Relaxed structures from a DFT study of interstitial He at the Si core of the basal 90° Shockley partial in SiC (P63mc)

They can include metastable forms and reference structures, such as a clean host or a free molecule. Learned potentials proposed many of the starting structures, and made any amorphous part.

The defect in the dipole's cell (C448HeSi448), relaxed in r2SCAN:
897
Lattice="19.5304 -20.1947 -1.4829 17.7455 20.1947 1.5496 0 0 12.3107" pbc="T T T"
C 7.011 -2.982 -0.083
Si 5.334 -2.256 -0.099
C 19.121 -17.963 -0.018
Si 20.916 -17.342 -0.024
C 15.724 -15.381 0.003
C 20.995 -15.448 -0.003
Si 17.488 -14.777 0.004
Si 22.785 -14.827 0.001
C 17.513 -12.89 0.02
C 22.82 -12.922 0.024
Si 15.744 -12.268 0.02
Si 21.047 -12.285 0.024
Si 26.391 -12.317 0.046
C 10.429 -10.42 0.024
C 15.738 -10.39 0.035
C 21.052 -10.391 0.04
Si 13.963 -9.777 0.034
Si 19.272 -9.758 0.041
Si 24.616 -9.754 0.047
C 8.647 -7.956 0.005
Si 10.418 -7.359 0.037
Si 6.934 -4.856 -0.032
Si 28.146 -4.61 0.02
C 33.713 -2.791 0.027
C 28.086 -2.677 -0.04
Si 31.942 -2.125 0.043
C 26.398 -10.4 0.05
C 13.939 -7.899 0.051
C 19.246 -7.862 0.057
C 24.605 -7.841 0.058
C 29.967 -7.822 0.054
Si 15.693 -7.257 0.059
Si 21.017 -7.233 0.06
Si 26.386 -7.192 0.059
C 10.41 -5.51 0.061
C 15.64 -5.374 0.081
C 20.96 -5.341 0.077
C 26.357 -5.279 0.065
C 31.791 -5.284 0.056
Si 12.136 -4.82 0.082
Si 17.387 -4.727 0.083
Si 22.727 -4.698 0.08
C 12.082 -2.934 0.129
C 17.273 -2.834 0.103
C 22.609 -2.803 0.1
Si 15.478 -2.218 0.117
Si 20.784 -2.188 0.1
Si 26.161 -2.104 0.068
C 15.254 -0.333 0.144
C 20.57 -0.304 0.118
Si 18.765 0.322 0.115
Si 23.989 0.358 0.128
Si 10.319 -2.409 0.155
He 30.145 -0.992 0.218
C 25.728 -0.253 0.165
Si 13.427 0.279 0.193
C 9.898 -0.576 0.452
C 8.31 -0.561 1.103
Si 7.89 -2.394 1.443
C 2.937 -0.318 1.422
C 28.375 -0.227 1.41
Si 4.764 0.291 1.371
C 4.946 2.183 1.435
Si 6.784 2.766 1.441
Si 18.274 -17.321 1.528
C 23.665 -15.472 1.536
C 18.347 -15.429 1.54
Si 14.855 -14.753 1.543
Si 20.125 -14.806 1.542
Si 7.766 -7.354 1.538
C 7.778 -5.498 1.522
C 4.438 -2.878 1.452
Si 2.715 -2.214 1.459
C 34.901 -0.28 1.521
Si 36.7 0.34 1.519
C 31.671 2.399 1.536
Si 33.423 2.941 1.538
Si 28.189 2.986 1.522
C 6.826 4.675 1.496
C 28.188 4.844 1.543
Si 29.954 5.451 1.549
Si 10.429 10.44 1.545
C 15.797 12.315 1.537
C 21.099 12.281 1.536
Si 17.583 12.934 1.533
Si 22.871 12.883 1.536
Si 12.231 12.994 1.543
C 17.641 14.828 1.515
C 22.908 14.76 1.514
Si 14.084 15.501 1.523
Si 19.433 15.452 1.507
C 19.553 17.35 1.478
Si 17.81 17.999 1.486
C 14.866 -12.877 1.558
C 20.159 -12.909 1.56
C 25.492 -12.947 1.578
Si 13.095 -12.269 1.557
Si 18.392 -12.274 1.563
Si 23.716 -12.298 1.569
C 13.088 -10.404 1.569
C 18.391 -10.388 1.578
C 23.724 -10.394 1.582
Si 11.313 -9.808 1.565
Si 16.614 -9.761 1.578
Si 21.941 -9.757 1.582
Si 27.289 -9.751 1.593
C 11.3 -7.947 1.576
C 16.585 -7.872 1.595
C 21.921 -7.854 1.597
C 27.288 -7.825 1.597
Si 13.051 -7.298 1.592
Si 18.348 -7.242 1.599
Si 23.699 -7.217 1.6
Si 29.071 -7.172 1.591
C 13.016 -5.425 1.617
C 18.289 -5.355 1.618
C 23.653 -5.318 1.614
C 29.065 -5.237 1.581
Si 9.54 -4.92 1.601
Si 14.748 -4.752 1.624
Si 20.047 -4.715 1.62
Si 25.432 -4.66 1.617
Si 30.877 -4.607 1.59
C 19.927 -2.823 1.638
C 25.337 -2.756 1.644
C 30.888 -2.657 1.588
Si 18.12 -2.202 1.643
Si 23.475 -2.164 1.644
Si 34.67 -2.172 1.552
Si 28.877 -2.078 1.557
C 10.513 2.084 1.648
C 15.939 2.203 1.642
C 21.252 2.226 1.628
C 26.479 2.295 1.593
Si 12.306 2.77 1.644
Si 17.702 2.837 1.629
Si 22.992 2.869 1.621
C 12.24 4.673 1.602
C 17.616 4.727 1.602
C 22.926 4.754 1.596
Si 8.631 5.287 1.561
Si 14.023 5.333 1.599
Si 19.382 5.364 1.596
Si 24.671 5.417 1.585
C 8.639 7.219 1.555
C 13.993 7.242 1.577
C 19.34 7.257 1.576
C 24.647 7.29 1.572
C 29.956 7.32 1.564
Si 12.206 7.867 1.569
Si 17.56 7.881 1.574
Si 22.872 7.888 1.572
Si 28.182 7.917 1.563
C 12.206 9.782 1.553
C 17.55 9.773 1.557
C 22.858 9.761 1.559
Si 15.776 10.412 1.553
Si 21.09 10.394 1.554
Si 26.397 10.375 1.564
C 9.557 -3.09 1.666
C 14.648 -2.859 1.654
Si 12.865 -2.26 1.677
C 17.917 -0.316 1.656
C 23.218 -0.285 1.689
Si 16.105 0.309 1.673
Si 21.417 0.334 1.662
Si 26.629 0.397 1.661
Si 31.517 0.548 1.651
C 12.577 -0.377 1.759
Si 10.706 0.185 1.891
Si 29.414 0.576 2.708
Si 7.495 0.205 2.751
C 5.623 -0.362 2.882
Si 6.934 -4.856 3.046
C 7.011 -2.982 2.995
Si 5.334 -2.256 2.979
Si 2.083 0.322 2.972
C 7.69 2.103 2.97
C 2.253 2.214 2.993
C 29.061 2.386 3.033
Si 4.065 2.826 2.983
Si 5.937 5.331 3.037
Si 22.069 15.42 3.044
C 16.894 17.367 3.03
C 19.125 -17.965 3.065
Si 20.918 -17.342 3.057
C 15.705 -15.413 3.078
C 20.996 -15.449 3.077
Si 17.478 -14.793 3.081
Si 22.786 -14.827 3.08
C 17.507 -12.901 3.097
C 22.82 -12.922 3.103
Si 15.743 -12.268 3.1
Si 21.047 -12.285 3.103
Si 26.391 -12.317 3.124
C 10.428 -10.418 3.1
C 15.738 -10.391 3.114
C 21.052 -10.391 3.118
C 26.398 -10.4 3.129
Si 13.963 -9.777 3.113
Si 19.273 -9.758 3.12
Si 24.616 -9.754 3.125
C 8.646 -7.955 3.082
C 13.939 -7.899 3.129
C 19.246 -7.862 3.136
C 24.606 -7.841 3.137
C 29.969 -7.824 3.13
Si 10.418 -7.359 3.115
Si 15.693 -7.257 3.137
Si 21.017 -7.233 3.139
Si 26.387 -7.192 3.139
C 10.41 -5.51 3.139
C 31.799 -5.297 3.11
Si 28.153 -4.618 3.138
C 33.729 -2.805 3.088
C 28.096 -2.688 3.149
Si 31.96 -2.119 3.092
C 32.373 -0.25 3.094
Si 34.114 0.361 3.081
C 34.245 2.257 3.077
Si 9.548 2.692 3.139
Si 25.608 2.924 3.133
Si 30.81 3.003 3.073
C 9.532 4.626 3.118
C 14.937 4.711 3.143
C 20.279 4.735 3.138
C 25.564 4.798 3.112
C 30.831 4.856 3.094
Si 11.324 5.298 3.131
Si 16.711 5.355 3.137
Si 22.035 5.376 3.13
Si 27.312 5.451 3.087
C 11.313 7.222 3.11
C 16.672 7.254 3.116
C 21.998 7.262 3.113
C 27.3 7.315 3.099
Si 9.533 7.865 3.095
Si 14.885 7.876 3.113
Si 20.222 7.881 3.112
Si 25.524 7.904 3.106
C 9.536 9.788 3.084
C 14.881 9.777 3.095
C 20.208 9.765 3.096
C 25.512 9.766 3.103
Si 13.103 10.423 3.089
Si 18.438 10.404 3.092
Si 23.739 10.38 3.096
C 13.122 12.338 3.076
C 18.456 12.3 3.074
C 23.739 12.254 3.079
Si 20.234 12.917 3.071
Si 14.916 12.952 3.072
C 14.97 14.849 3.057
C 20.288 14.806 3.05
Si 16.775 15.47 3.051
C 15.64 -5.374 3.159
C 20.96 -5.342 3.155
C 26.362 -5.28 3.152
Si 12.136 -4.82 3.16
Si 17.387 -4.727 3.161
Si 22.728 -4.699 3.159
C 12.082 -2.934 3.206
C 17.272 -2.835 3.18
C 22.611 -2.805 3.18
Si 10.319 -2.409 3.233
Si 15.477 -2.218 3.194
Si 20.786 -2.191 3.178
Si 26.215 -2.107 3.202
C 15.253 -0.333 3.221
C 20.575 -0.308 3.195
Si 18.769 0.322 3.192
Si 24.099 0.366 3.217
C 13.247 2.171 3.195
C 18.608 2.214 3.17
C 23.889 2.25 3.158
Si 15.02 2.819 3.177
Si 20.361 2.849 3.162
C 25.963 -0.225 3.285
Si 13.427 0.279 3.271
C 9.897 -0.576 3.53
C 8.31 -0.561 4.181
C 29.724 -0.217 4.389
C 4.438 -2.878 4.53
Si 7.889 -2.394 4.521
Si 2.715 -2.214 4.538
C 2.937 -0.319 4.503
Si 4.764 0.291 4.45
C 4.946 2.182 4.514
Si 6.784 2.766 4.519
C 18.019 19.895 4.542
Si 18.261 -17.328 4.604
C 23.665 -15.472 4.615
C 18.339 -15.437 4.618
Si 14.843 -14.771 4.619
Si 20.12 -14.81 4.619
C 14.862 -12.889 4.634
C 20.156 -12.911 4.637
Si 13.095 -12.268 4.636
Si 18.388 -12.28 4.64
Si 23.716 -12.297 4.647
C 13.089 -10.404 4.648
Si 11.313 -9.809 4.643
Si 7.766 -7.354 4.615
C 7.778 -5.498 4.6
C 31.006 -2.763 4.64
Si 34.675 -2.179 4.626
Si 29.221 -2.065 4.584
C 34.929 -0.286 4.623
Si 36.715 0.337 4.612
Si 31.5 0.385 4.585
C 31.616 2.287 4.601
Si 33.389 2.894 4.613
Si 28.197 3 4.589
C 6.826 4.675 4.574
C 28.194 4.855 4.614
Si 8.631 5.287 4.639
Si 29.956 5.462 4.631
C 8.639 7.219 4.633
C 24.649 7.286 4.644
C 29.957 7.327 4.646
Si 12.206 7.867 4.647
Si 22.874 7.886 4.648
Si 28.182 7.919 4.64
C 12.206 9.781 4.63
C 17.55 9.772 4.634
C 22.858 9.76 4.636
Si 10.429 10.439 4.622
Si 15.776 10.411 4.63
Si 21.09 10.393 4.632
Si 26.397 10.376 4.641
C 15.797 12.314 4.613
C 21.099 12.281 4.614
Si 17.583 12.933 4.61
Si 22.871 12.883 4.613
Si 12.234 12.987 4.608
C 17.642 14.826 4.592
C 22.907 14.76 4.591
Si 14.092 15.495 4.592
Si 19.434 15.452 4.585
C 19.556 17.349 4.556
Si 17.814 17.998 4.563
C 25.492 -12.947 4.656
C 18.389 -10.392 4.655
C 23.725 -10.393 4.661
Si 16.614 -9.762 4.657
Si 21.941 -9.756 4.661
Si 27.29 -9.751 4.671
C 11.3 -7.947 4.654
C 16.585 -7.873 4.673
C 21.922 -7.853 4.675
C 27.292 -7.825 4.675
Si 13.051 -7.298 4.669
Si 18.348 -7.242 4.677
Si 23.7 -7.216 4.678
Si 29.078 -7.18 4.672
C 13.015 -5.425 4.695
C 18.289 -5.355 4.695
C 23.654 -5.317 4.693
C 29.091 -5.253 4.665
Si 9.54 -4.92 4.679
Si 14.748 -4.752 4.702
Si 20.046 -4.716 4.697
Si 25.432 -4.656 4.697
Si 30.924 -4.661 4.657
C 9.556 -3.09 4.743
C 14.647 -2.859 4.731
C 19.926 -2.824 4.714
C 25.331 -2.755 4.728
Si 18.119 -2.202 4.719
Si 23.48 -2.166 4.721
C 17.916 -0.317 4.731
C 23.254 -0.284 4.744
Si 16.104 0.309 4.75
Si 21.435 0.335 4.724
C 10.513 2.084 4.725
C 15.939 2.203 4.719
C 21.26 2.226 4.7
C 26.459 2.372 4.688
Si 12.306 2.77 4.722
Si 17.702 2.838 4.705
Si 23.001 2.868 4.693
C 12.24 4.673 4.679
C 17.616 4.727 4.679
C 22.929 4.752 4.668
Si 14.023 5.333 4.676
Si 19.381 5.364 4.672
Si 24.676 5.412 4.651
C 13.993 7.242 4.654
C 19.34 7.257 4.653
Si 17.56 7.881 4.652
Si 12.865 -2.26 4.755
C 12.576 -0.377 4.837
Si 26.682 0.529 4.903
Si 10.706 0.185 4.968
Si 7.495 0.205 5.829
Si 28.871 0.539 5.858
C 5.623 -0.362 5.961
C 7.69 2.103 6.048
C 19.114 -17.967 6.141
Si 20.911 -17.345 6.134
Si 6.933 -4.856 6.124
C 7.011 -2.982 6.073
Si 5.333 -2.256 6.057
C 32.278 -0.263 6.134
Si 2.085 0.321 6.056
Si 34.068 0.353 6.147
C 2.253 2.213 6.074
C 29.031 2.386 6.115
Si 4.065 2.825 6.063
Si 30.785 2.948 6.141
Si 5.937 5.331 6.115
Si 14.917 12.95 6.149
Si 20.233 12.917 6.149
C 14.971 14.846 6.133
C 20.288 14.806 6.128
Si 22.069 15.42 6.122
Si 16.777 15.467 6.128
C 16.898 17.364 6.107
C 20.992 -15.451 6.154
C 15.697 -15.421 6.155
Si 17.47 -14.798 6.159
Si 22.783 -14.828 6.157
C 17.503 -12.905 6.175
C 22.818 -12.923 6.181
Si 15.74 -12.273 6.176
Si 21.045 -12.287 6.18
Si 26.392 -12.317 6.202
C 10.429 -10.42 6.178
C 15.737 -10.394 6.191
C 21.052 -10.392 6.196
C 26.399 -10.4 6.206
Si 13.963 -9.778 6.191
Si 19.272 -9.759 6.197
Si 24.619 -9.751 6.203
C 8.646 -7.957 6.16
C 13.939 -7.9 6.207
C 19.246 -7.863 6.213
C 24.612 -7.834 6.214
C 29.972 -7.83 6.211
Si 10.418 -7.36 6.192
Si 15.693 -7.258 6.214
Si 21.017 -7.233 6.216
Si 26.396 -7.182 6.216
C 10.41 -5.511 6.216
C 15.639 -5.375 6.236
C 20.96 -5.342 6.232
C 26.378 -5.26 6.225
C 31.811 -5.317 6.198
Si 12.136 -4.82 6.238
Si 17.386 -4.727 6.238
Si 22.727 -4.697 6.235
Si 28.177 -4.58 6.192
C 33.74 -2.809 6.171
C 28.172 -2.601 6.157
Si 31.973 -2.15 6.169
C 18.608 2.215 6.244
C 34.224 2.245 6.154
C 23.877 2.254 6.239
Si 9.548 2.692 6.217
Si 20.361 2.849 6.235
Si 25.584 2.959 6.221
C 9.532 4.626 6.196
C 14.937 4.711 6.22
C 20.279 4.735 6.213
C 25.554 4.821 6.195
C 30.823 4.821 6.162
Si 11.324 5.298 6.209
Si 16.711 5.355 6.214
Si 22.036 5.377 6.205
Si 27.31 5.456 6.161
C 11.313 7.221 6.188
C 16.672 7.254 6.194
C 21.999 7.263 6.189
C 27.299 7.318 6.175
Si 9.533 7.865 6.172
Si 14.886 7.876 6.19
Si 20.222 7.881 6.189
Si 25.523 7.904 6.181
C 9.537 9.788 6.161
C 14.881 9.776 6.172
C 20.208 9.766 6.174
C 25.512 9.766 6.179
Si 13.104 10.422 6.166
Si 18.438 10.404 6.17
Si 23.738 10.381 6.173
C 13.122 12.337 6.15
C 18.456 12.3 6.152
C 23.738 12.255 6.157
C 12.082 -2.935 6.284
C 17.27 -2.835 6.257
C 22.608 -2.803 6.253
Si 10.319 -2.409 6.311
Si 15.476 -2.218 6.271
Si 20.785 -2.19 6.252
Si 26.222 -2.08 6.261
C 15.252 -0.333 6.298
C 20.58 -0.306 6.259
Si 13.426 0.279 6.348
Si 18.77 0.322 6.262
Si 24.061 0.364 6.306
C 13.247 2.171 6.272
Si 15.02 2.819 6.254
C 25.859 -0.223 6.393
C 9.897 -0.576 6.608
C 8.31 -0.561 7.258
C 29.626 -0.195 7.468
Si 4.765 0.291 7.53
C 4.437 -2.878 7.609
Si 7.89 -2.394 7.598
Si 2.714 -2.215 7.617
C 2.938 -0.319 7.584
Si 31.415 0.389 7.632
C 4.946 2.182 7.592
Si 6.784 2.766 7.597
C 19.556 17.348 7.635
Si 17.813 17.997 7.643
C 18.025 19.893 7.631
Si 18.252 -17.33 7.681
C 23.664 -15.473 7.691
C 18.335 -15.439 7.695
Si 14.838 -14.774 7.696
Si 20.117 -14.811 7.696
C 14.86 -12.892 7.712
C 20.155 -12.913 7.715
C 25.492 -12.948 7.733
Si 13.094 -12.272 7.712
Si 18.386 -12.281 7.717
Si 23.716 -12.297 7.724
C 13.088 -10.406 7.725
C 18.389 -10.393 7.732
C 23.725 -10.392 7.737
Si 11.312 -9.81 7.721
Si 16.613 -9.763 7.733
Si 21.942 -9.756 7.737
Si 27.291 -9.751 7.748
C 11.3 -7.948 7.732
Si 7.766 -7.355 7.693
Si 13.051 -7.299 7.747
Si 29.077 -7.174 7.745
C 7.778 -5.499 7.677
C 29.088 -5.239 7.734
Si 30.92 -4.658 7.734
C 30.996 -2.757 7.713
Si 34.669 -2.181 7.708
Si 29.205 -2.051 7.66
C 34.889 -0.287 7.694
Si 36.692 0.335 7.686
C 31.596 2.278 7.678
Si 33.37 2.886 7.69
Si 28.175 3.011 7.672
C 6.826 4.675 7.652
C 22.924 4.757 7.746
C 28.186 4.861 7.693
Si 8.632 5.286 7.717
Si 19.382 5.364 7.749
Si 24.667 5.428 7.731
Si 29.955 5.45 7.703
C 8.639 7.218 7.71
C 13.994 7.241 7.732
C 19.341 7.257 7.731
C 24.645 7.297 7.722
C 29.958 7.319 7.72
Si 12.207 7.866 7.725
Si 17.56 7.881 7.729
Si 22.871 7.89 7.725
Si 28.182 7.917 7.717
C 12.208 9.78 7.708
C 17.55 9.772 7.712
C 22.856 9.763 7.714
Si 10.43 10.436 7.701
Si 15.776 10.411 7.708
Si 21.089 10.395 7.71
Si 26.397 10.374 7.718
C 15.797 12.314 7.692
C 21.098 12.282 7.692
Si 17.582 12.933 7.688
Si 22.87 12.883 7.691
Si 12.24 12.976 7.692
C 17.641 14.826 7.671
C 22.907 14.76 7.67
Si 14.098 15.488 7.672
Si 19.434 15.451 7.663
C 16.585 -7.874 7.75
C 21.923 -7.853 7.752
C 27.293 -7.823 7.752
Si 18.347 -7.242 7.754
Si 23.702 -7.214 7.755
C 13.015 -5.425 7.772
C 18.288 -5.355 7.772
C 23.656 -5.315 7.768
Si 9.54 -4.92 7.757
Si 14.748 -4.752 7.78
Si 20.045 -4.715 7.773
Si 25.436 -4.652 7.769
C 9.557 -3.09 7.821
C 14.648 -2.859 7.809
C 19.923 -2.822 7.788
C 25.338 -2.753 7.79
Si 12.865 -2.26 7.832
Si 18.118 -2.201 7.795
Si 23.473 -2.162 7.792
C 17.916 -0.316 7.804
C 23.206 -0.284 7.822
Si 16.104 0.31 7.825
Si 21.41 0.336 7.802
C 10.513 2.084 7.803
C 15.939 2.203 7.796
C 21.248 2.228 7.777
C 26.435 2.385 7.767
Si 12.306 2.77 7.799
Si 17.702 2.838 7.781
Si 22.987 2.873 7.77
C 12.24 4.673 7.757
C 17.617 4.727 7.756
Si 14.023 5.333 7.754
C 12.577 -0.377 7.915
Si 10.706 0.185 8.046
Si 26.618 0.538 7.989
Si 7.496 0.205 8.906
C 5.625 -0.362 9.038
Si 28.814 0.541 8.971
Si 5.334 -2.256 9.135
Si 2.077 0.321 9.132
C 7.691 2.103 9.126
C 2.25 2.212 9.149
Si 4.064 2.825 9.139
C 19.112 -17.966 9.215
Si 20.911 -17.345 9.209
C 20.992 -15.451 9.23
C 15.695 -15.419 9.234
Si 17.47 -14.797 9.237
Si 22.783 -14.828 9.233
C 8.646 -7.957 9.238
Si 6.934 -4.856 9.202
C 7.012 -2.983 9.15
C 28.149 -2.611 9.223
Si 31.954 -2.145 9.249
C 32.216 -0.256 9.203
Si 34.026 0.355 9.222
C 34.211 2.244 9.229
C 29.01 2.388 9.197
Si 30.77 2.944 9.219
C 30.817 4.817 9.239
Si 5.936 5.331 9.192
Si 27.304 5.46 9.241
C 9.537 9.786 9.239
Si 13.105 10.42 9.246
Si 18.438 10.404 9.248
C 13.125 12.332 9.234
C 18.455 12.301 9.231
C 23.738 12.255 9.235
Si 14.917 12.949 9.23
Si 20.233 12.917 9.227
C 14.972 14.846 9.216
C 20.287 14.807 9.207
Si 22.069 15.419 9.2
Si 16.776 15.468 9.208
C 16.894 17.366 9.187
C 17.503 -12.904 9.253
C 22.819 -12.923 9.257
Si 15.739 -12.273 9.253
Si 21.046 -12.286 9.256
Si 26.392 -12.317 9.279
C 10.428 -10.421 9.257
C 15.737 -10.394 9.268
C 21.052 -10.391 9.272
C 26.399 -10.4 9.283
Si 13.963 -9.778 9.268
Si 19.272 -9.758 9.273
Si 24.618 -9.752 9.28
C 13.939 -7.9 9.284
C 19.246 -7.863 9.289
C 24.61 -7.836 9.291
C 29.971 -7.828 9.285
Si 10.418 -7.36 9.27
Si 15.693 -7.257 9.292
Si 21.016 -7.233 9.293
Si 26.394 -7.185 9.292
C 10.41 -5.511 9.294
C 15.64 -5.374 9.314
C 20.958 -5.342 9.308
C 26.373 -5.266 9.299
C 31.805 -5.311 9.277
Si 12.136 -4.82 9.315
Si 17.387 -4.727 9.316
Si 22.725 -4.698 9.31
Si 28.167 -4.586 9.265
C 17.272 -2.834 9.335
C 22.601 -2.805 9.324
C 33.726 -2.803 9.251
Si 15.478 -2.218 9.349
Si 20.779 -2.188 9.327
Si 26.198 -2.087 9.331
C 20.559 -0.305 9.337
Si 18.761 0.323 9.34
C 18.604 2.215 9.323
C 23.859 2.258 9.314
Si 9.549 2.692 9.294
Si 15.021 2.819 9.331
Si 20.356 2.851 9.314
Si 25.559 2.979 9.293
C 9.532 4.626 9.274
C 14.938 4.711 9.298
C 20.278 4.736 9.292
C 25.545 4.836 9.27
Si 11.324 5.298 9.287
Si 16.712 5.354 9.292
Si 22.034 5.379 9.284
C 11.314 7.222 9.266
C 16.673 7.253 9.271
C 21.999 7.264 9.268
C 27.298 7.32 9.254
Si 9.533 7.864 9.25
Si 14.887 7.875 9.268
Si 20.222 7.882 9.267
Si 25.522 7.905 9.262
C 14.883 9.775 9.251
C 20.207 9.766 9.252
C 25.511 9.766 9.258
Si 23.738 10.381 9.251
C 12.082 -2.935 9.362
Si 10.319 -2.409 9.388
C 15.254 -0.333 9.376
Si 13.428 0.279 9.426
Si 24.01 0.365 9.374
C 13.247 2.171 9.35
C 25.792 -0.232 9.452
C 9.898 -0.576 9.686
C 8.311 -0.561 10.336
C 29.565 -0.202 10.577
Si 4.764 0.291 10.605
C 4.437 -2.878 10.686
Si 7.89 -2.394 10.676
Si 2.714 -2.214 10.693
Si 29.167 -2.076 10.729
C 2.937 -0.319 10.657
Si 31.376 0.401 10.731
C 4.946 2.182 10.669
Si 6.784 2.766 10.674
Si 28.162 3.014 10.75
C 6.826 4.675 10.729
C 22.907 14.76 10.747
Si 19.432 15.452 10.742
C 19.552 17.35 10.714
Si 17.807 17.998 10.722
C 18.007 19.893 10.706
Si 18.263 -17.324 10.756
C 23.664 -15.472 10.768
C 18.342 -15.432 10.772
Si 14.842 -14.769 10.776
Si 20.122 -14.808 10.772
C 14.86 -12.888 10.79
C 20.158 -12.91 10.792
C 25.492 -12.947 10.81
Si 13.093 -12.271 10.789
Si 18.391 -12.275 10.792
Si 23.716 -12.297 10.801
C 13.088 -10.405 10.803
C 18.39 -10.389 10.808
C 23.724 -10.393 10.814
Si 11.312 -9.809 10.799
Si 16.614 -9.761 10.81
Si 21.94 -9.757 10.814
Si 27.29 -9.751 10.825
C 11.3 -7.947 10.809
C 16.585 -7.873 10.827
C 21.92 -7.855 10.829
C 27.29 -7.825 10.829
Si 7.766 -7.355 10.771
Si 13.051 -7.298 10.825
Si 18.348 -7.241 10.831
Si 23.697 -7.218 10.832
Si 29.075 -7.176 10.82
C 7.778 -5.498 10.755
C 23.648 -5.321 10.844
C 29.083 -5.248 10.805
Si 9.54 -4.92 10.834
Si 25.424 -4.664 10.841
Si 30.912 -4.649 10.813
C 25.307 -2.77 10.85
C 30.979 -2.746 10.799
Si 34.654 -2.174 10.788
C 34.858 -0.28 10.771
Si 36.678 0.338 10.762
C 31.59 2.282 10.756
C 26.407 2.411 10.827
Si 33.368 2.888 10.769
C 12.24 4.673 10.835
C 17.617 4.727 10.835
C 22.924 4.757 10.828
C 28.183 4.862 10.774
Si 8.631 5.286 10.794
Si 14.023 5.333 10.832
Si 19.382 5.364 10.829
Si 24.669 5.421 10.819
Si 29.952 5.45 10.781
C 8.639 7.218 10.788
C 13.994 7.242 10.81
C 19.341 7.257 10.809
C 24.647 7.292 10.806
C 29.957 7.319 10.797
Si 12.207 7.867 10.803
Si 17.56 7.881 10.807
Si 22.872 7.888 10.806
Si 28.181 7.916 10.797
C 12.207 9.781 10.787
C 17.55 9.773 10.79
C 22.857 9.761 10.792
Si 10.43 10.437 10.777
Si 15.775 10.412 10.787
Si 21.089 10.394 10.788
Si 26.397 10.374 10.797
C 15.796 12.315 10.773
C 21.099 12.281 10.769
Si 17.582 12.934 10.768
Si 22.871 12.883 10.769
Si 12.237 12.98 10.77
C 17.64 14.828 10.751
Si 14.092 15.492 10.752
C 13.016 -5.425 10.85
C 18.289 -5.354 10.85
Si 14.748 -4.751 10.857
Si 20.047 -4.714 10.852
C 9.557 -3.09 10.899
C 14.649 -2.859 10.887
C 19.927 -2.821 10.869
Si 12.865 -2.26 10.91
Si 18.12 -2.201 10.875
Si 23.456 -2.163 10.864
C 17.917 -0.315 10.887
C 23.17 -0.285 10.895
Si 16.105 0.31 10.905
Si 21.392 0.336 10.879
C 10.513 2.085 10.881
C 15.939 2.203 10.875
C 21.244 2.228 10.857
Si 12.306 2.77 10.877
Si 17.702 2.838 10.861
Si 22.984 2.874 10.853
C 12.578 -0.377 10.992
Si 26.518 0.556 11.002
Si 10.707 0.185 11.124
Si 7.495 0.205 11.983
Si 28.616 0.565 11.987
C 5.624 -0.362 12.115
Si 2.08 0.322 12.203
C 7.691 2.103 12.203
C 2.251 2.214 12.225
Si 4.064 2.825 12.216
C 32.181 -0.211 12.333
Si 34.019 0.374 12.315
C 34.225 2.259 12.306
C 29.018 2.366 12.274
Si 30.783 2.945 12.3
C 30.816 4.819 12.317
Si 5.936 5.331 12.269
Si 27.307 5.452 12.326
C 11.313 7.222 12.343
C 16.672 7.254 12.349
C 21.998 7.263 12.347
C 27.299 7.315 12.334
Si 9.533 7.865 12.328
Si 14.885 7.876 12.346
Si 20.222 7.881 12.346
Si 25.523 7.904 12.342
C 9.537 9.788 12.317
C 14.88 9.778 12.329
C 20.208 9.766 12.329
C 25.512 9.766 12.336
Si 13.103 10.424 12.326
Si 18.438 10.404 12.326
Si 23.739 10.38 12.329
C 13.12 12.342 12.316
C 18.456 12.301 12.308
C 23.739 12.254 12.313
Si 20.233 12.917 12.305
Si 14.915 12.953 12.309
C 20.288 14.807 12.284
C 14.965 14.852 12.297
Si 22.069 15.42 12.278
Si 16.771 15.471 12.287
C 16.884 17.371 12.267
C 13.247 2.171 12.428
C 18.605 2.215 12.404
C 23.863 2.253 12.395
Si 9.549 2.692 12.372
Si 15.021 2.819 12.41
Si 20.358 2.849 12.396
Si 25.578 2.948 12.386
C 9.532 4.626 12.351
C 14.938 4.711 12.376
C 20.278 4.735 12.372
C 25.552 4.814 12.363
Si 11.324 5.298 12.364
Si 16.712 5.355 12.37
Si 22.034 5.377 12.365
C 18.014 19.895 13.773
